Computed values

At the r2SCAN meta-GGA level, an O atom (bonded to 1 In and 3 Zn; 3.67 Å from the defect) at interstitial H (charge -1; as a hydroxyl; nearest metals In at 2.5 Å, Ga at 2.5 Å, Ga at 2.6 Å, Zn at 2.6 Å and In at 3.1 Å) in reduced-density amorphous InGaZnO4 (ρ = 5.53 g cm⁻³) (remark: such values missed their lab check; a learned potential made the glass; metals trap two of the electrons, and in HSE06 such forms are almost never as stable as charge +1; includes a lasting rearrangement of the glass) shows a quadrupole coupling C_Q of ¹⁷O of 2.70 MHz and a field-gradient asymmetry η of 0.58.